DFT results

Q: What does HSE06 on r²SCAN+rVV10 geometries give for Hf0.5Zr0.5O2 with the antipolar Pbca structure (epitaxial constraint: polar phase (011), biaxial strain +1%, orientation of lowest energy for this phase, 1 SQS, Hf16Zr16O64) (remark: not checked against measurements)?
A: The energy referenced to the polar Pca21 film is -4.5 meV per formula unit.